Calculated properties

| crystal | space group | case | method | remark | result |
|---|---|---|---|---|---|
| rhombohedral LuNaTe₂ | R3̄m | - | AM05 | - | lowest optical phonon at the zone centre (negative if imaginary) 98.40 cm⁻¹ |
| HP-clinoenstatite magnesium metasilicate | - | (001)-plane biaxial strain: -0.75% | PET-OMat-S (machine-learned potential) | - | lowest optical phonon at the zone centre (negative if imaginary) 151.6 cm⁻¹ |
| Cs2SnZn2Te4 | C2/m | - | r2SCAN meta-GGA | - | lowest optical phonon at the zone centre (negative if imaginary) 40.08 cm⁻¹ |
| orthorhombic In₅PAsSb₃ | Imm2 | - | PET-OMAD-S (machine-learned potential) | - | lowest optical phonon at the zone centre (negative if imaginary) 34.22 cm⁻¹; mean lattice thermal conductivity at 300 K 6.418 W/(m K); mean lattice thermal conductivity at 300 K with a single isotope of each element 6.432 W/(m K) |
| orthorhombic CuYBaSe₃ | Cmcm | (001)-plane biaxial strain: -2% | r2SCAN meta-GGA | - | lowest optical phonon at the zone centre (negative if imaginary) 50.93 cm⁻¹; mean electronic relative permittivity 6.833; long-wavelength refractive index (mean over directions) 2.614 |
| cubic BaTiF₆ (barium hexafluorotitanate) | Fm3̄m | - | DFT-LDA | - | lowest optical phonon at the zone centre (negative if imaginary) -45.72 cm⁻¹ |
| tetragonal PtNiB₂ | I4̄m2 | at p = 4.5 GPa | DFT (PBEsol) | - | lowest optical phonon at the zone centre (negative if imaginary) 151.9 cm⁻¹ |
| tetragonal MoCs₂F₅ | P4/mmm | (001)-plane biaxial strain: +1.5% | HSE06 hybrid DFT | not the ground state | lowest optical phonon at the zone centre (negative if imaginary) 33.89 cm⁻¹ |
| cubic GaInZrY | F4̄3m | - | DFT (PBEsol) | - | lowest optical phonon at the zone centre (negative if imaginary) 127.2 cm⁻¹ |
| monoclinic Cs₂Ge₂BrCl₅ | Cm | - | PET-MAD-S 1.6 (machine-learned potential) | - | lowest optical phonon at the zone centre (negative if imaginary) -121.7 cm⁻¹ |
| orthorhombic NbHfCo₄Si₄ | Cmmm | +1.6% strain applied along the [100] axis | DFT (PBEsol) | - | lowest optical phonon at the zone centre (negative if imaginary) 114.7 cm⁻¹ |
| chalcopyrite ZnGeAs2 | I-42d | -2% uniaxial strain along [100] | DFT (PBEsol) | - | lowest optical phonon at the zone centre (negative if imaginary) 65.44 cm⁻¹ |
| cubic magnesium silicide | - | - | vdW-DF-C09 | - | lowest optical phonon at the zone centre (negative if imaginary) 284.5 cm⁻¹ |
| rhombohedral Sc₂S₂Se | R3̄m | - | HSE06+D3 | - | lowest optical phonon at the zone centre (negative if imaginary) 83.38 cm⁻¹ |
| MgZnO2 | I41/amd | - | DFT (PBEsol) | - | lowest optical phonon at the zone centre (negative if imaginary) 158.2 cm⁻¹; mean lattice thermal conductivity at 300 K 14.92 W/(m K); lattice thermal conductivity across the c axis at 300 K 15.39 W/(m K); lattice thermal conductivity along the c axis at 300 K 13.99 W/(m K); mean lattice thermal conductivity at 300 K with a single isotope of each element 15.11 W/(m K) |
| CaSiF6 | Fm-3m | - | vdW-DF-cx | - | lowest optical phonon at the zone centre (negative if imaginary) -88.73 cm⁻¹ |